monazite-type BiPO4 in P21/c (temperature: 300) was studied in HSE06, where its lattice thermal conductivity along c at 300 K by the Boltzmann equation in HSE06 equals 1.33 W/(m K).
Sc2GeSe in No. 123 was studied in HSE06, where its theoretical band gap equals 0.00 eV.
Sr2ScGaO5 in Ima2 was studied in r2SCAN, where its lattice thermal conductivity in r2SCAN at 300 K in the best direction equals 3.14 W/(m K).
TiSnO4 in Cmmm was studied in r²SCAN with independent particles and HSE06's gap, where absorption reaches 1 per μm (remark: 0.70 eV above the gap), where its photon energy at which absorption reaches 1 per μm equals 4.11 eV.
Within r²SCAN+rVV10, Ga2V4O9 in P-3c1 is found to have a net magnetic moment of 0.00 μB/atom.
Within Boltzmann equation in r²SCAN, with Y's mass set to 45, YNbNi2Sn2 in No. 160 (temperature: 300, mass of: Y, mass: 45.0) is found to have a mean lattice thermal conductivity at 300 K by the Boltzmann equation in r2SCAN, with one element's mass changed of 8.16 W/(m K), a lattice thermal conductivity in its best direction at 300 K by the Boltzmann equation in r2SCAN, with one element's mass changed of 8.95 W/(m K), a lattice thermal conductivity in its worst direction at 300 K by the Boltzmann equation in r2SCAN, with one element's mass changed of 6.60 W/(m K), a ratio of the best direction's lattice thermal conductivity to the worst's at 300 K by the Boltzmann equation in r2SCAN, with one element's mass changed of 1.36, a mean lattice thermal conductivity with one isotope of each element at 300 K by the Boltzmann equation in r2SCAN, with one element's mass changed of 8.37 W/(m K) and a mean width of the phonons, as a share of their frequency, at 300 K by the Boltzmann equation in r2SCAN, with one element's mass changed of 0.74 %.
Mg3TcN4 in No. 31 was studied in r2SCAN, where its spin polarisation of the current, negative for the minority spin equals 100 %, its lowest plasma frequency of any direction equals 0.31 eV, its highest plasma frequency of any direction equals 0.61 eV, its resistivity times mean free path equals 165.4 10⁻¹⁶ Ω m², its resistivity times mean free path, along the best axis equals 100.0 10⁻¹⁶ Ω m² and its resistivity times mean free path, along the worst axis equals 350.7 10⁻¹⁶ Ω m².
Within r2SCAN, Li3LuBr6 in No. 5 is found to have a formation energy of -1.87 eV/atom.
Within r²SCAN+rVV10, Y8C3N in No. 166 is found to have a bulk modulus of 70 GPa.
Within r²SCAN+rVV10, InSbTe3 in No. 160 is found to have a formation energy of -0.23 eV/atom.
Within r²SCAN+rVV10, averaged at 300 K, SrZrF6 in Cmme is found to have a mean hole mass of 4.00 mₑ.
The (110) facet of Zr3Ag4Zn2 in No. 66 was studied in r²SCAN+rVV10, where its surface energy equals 1.93 J/m2.
SrZn2O3 in Immm was studied in HSE06, where its theoretical least direct gap equals 3.63 eV and its theoretical band gap with spin-orbit coupling equals 2.97 eV.
Within PBEsol, ZnMnGa4Se8 in No. 81 (temperature: 300) (remark: without scattering by spins) is found to have a lattice thermal conductivity in its best direction at 300 K by the Boltzmann equation in PBEsol of 6.27 W/(m K), a mean lattice thermal conductivity with one isotope of each element at 300 K by the Boltzmann equation in PBEsol of 5.41 W/(m K), a lattice thermal conductivity along a at 300 K by the Boltzmann equation in PBEsol of 4.81 W/(m K), a lattice thermal conductivity along b at 300 K by the Boltzmann equation in PBEsol of 4.81 W/(m K) and a lattice thermal conductivity along c at 300 K by the Boltzmann equation in PBEsol of 6.27 W/(m K).
Sc6O in P-31m was studied in r2SCAN, where its bulk modulus equals 73 GPa.
Within HSE06, Li3VSe4 in No. 215 is found to have a birefringence at 193 nm on HSE06's bands of 0.000 and a refractive index at 193 nm on HSE06's bands of 0.99.